Calculated properties

1. Ga₃Al₄P₆As [R3m], biaxial ε_∥ = +2.4%, (0001) plane: DFT-HSE06 computed minimum direct band gap 2.224 eV, strain-induced change in total energy 11.92 meV atom⁻¹, half-trace of the in-plane stress tensor (compression negative) 4.231 GPa
2. NbF4 [I4/mmm], +2% biaxial strain in the (001) plane: HSE06+D3(BJ) computed VBM–CBM gap 0.00 eV
3. ZrCo2SiGe [I4mm]: PET-OMat-S (machine-learned potential) softest optical mode frequency at q = 0 (negative if unstable) 68.18 1/cm
4. magnesium molybdate (MgMoO₄) [C2/c]: r²SCAN+rVV10 arithmetic mean of the Voigt and Reuss shear moduli 46.28 GPa, Young's modulus (Voigt–Reuss–Hill average) 111.6 GPa, polycrystalline Poisson's ratio ν (Hill average) 0.206
5. CoCu₃Al₃ [R3m]: r²SCAN+rVV10 (remark: doubtful: it includes the strain energy of another functional's geometry) formation energy -0.11 eV per atom
6. CaSrPBr [R3m]: PET-OMat-S (machine-learned potential) softest optical mode frequency at q = 0 (negative if unstable) 60.68 1/cm
7. Ag₄Zn₂TiGeS₈ [C2]: DFT-HSE06 computed VBM–CBM gap 2.48 eV
8. In₂AlSb₃ [Cm]: DFT-PBEsol atomic volume 32.7 Å3/atom
9. In2AgSb [Amm2]: PET-OMat-S (machine-learned potential) formation energy 0.01 eV per atom
10. LiSc₂BiO₆ [R3], ordered, space group R3, 75% unlike pairs: DFT-PBEsol atomic volume 11.9 Å3/atom
11. Sr₂CoGa₂O₆ [C2/m]: PET-OMat-S (machine-learned potential) softest optical mode frequency at q = 0 (negative if unstable) -80.32 1/cm
12. Fe₆InGe [P4/mmm]: DFT-r2SCAN calculated density 8.320 g cm⁻³, nearest-neighbor distance averaged over all atoms 2.589 Å, unit-cell parameter a 3.768 Å, cell parameter along the c axis 7.343 Å, avg. NN distance at the In site (12 neighbors) 2.688 Å
13. Ti₄CN₃ [Cmmm]: WC average DOS within approximately ±0.2 eV of the Fermi level 0.373 states/eV per atom
14. zirconium monotelluride (ZrTe) [P6̄m2], +1.2% axial strain in the [112̄0] direction: DFT-HSE06 computed VBM–CBM gap 0.00 eV
15. Gd₆CoTe₂ [P6̄2m]: DFT-PBEsol magnetic moment 4.95 μB/atom
16. ZrTiN2 [Cm]: r²SCAN+D3(BJ)-ATM atomic volume 10.8 Å3/atom
17. Y3TaO7 [Cmcm], -3% biaxial strain in the (010) plane, other dimensions held: DFT-HSE06 computed minimum direct band gap 4.982 eV
18. SrVF₆ [Fm3̄m]: DFT-PBEsol magnetic moment 0.12 μB/atom
19. NbSi₃C₄ [R3m]: vdW-DF3-opt2 average DOS within approximately ±0.2 eV of the Fermi level 0.392 states/eV per atom
20. Co2PdPt2 [C2/m]: DFT-PBEsol magnetic moment 0.96 μB/atom
21. Zr₆FeBi₂ [P6̄2m]: r²SCAN-L formation energy -0.30 eV per atom
22. Pb₂Cr₃As₂O₂ [I4̄m2], biaxial ε_∥ = -1%, (001) plane: DFT (LDA) magnetic moment 0.38 μB/atom
23. NiGeO₃ [Cmcm]: DFT-HSE06 computed VBM–CBM gap 3.55 eV
24. Mg₂SnCdSe₄ [C2/m]: DFT-r2SCAN arithmetic mean of the Voigt and Reuss shear moduli 34.61 GPa, Young's modulus (Voigt–Reuss–Hill average) 87.82 GPa, polycrystalline Poisson's ratio ν (Hill average) 0.269, longitudinal sound speed in the polycrystalline material 4.502 km/s, transverse acoustic velocity v_T in polycrystalline form 2.532 km/s